With HISS, we obtain for near-interface V_O in a SiO2/Si3N4 stack (2-coordinated site (all Si) in amorphous SiO2, 1.5 Å away from interface 1) (remark: one site in one model; shallow levels aren't counted; includes a wider rearrangement of the stack) a thermodynamically stable charge state with EF at the valence band maximum of amorphous Si3N4 of 2 e and an equilibrium charge state at EF = EC in a-Si3N4 of 0.00 e.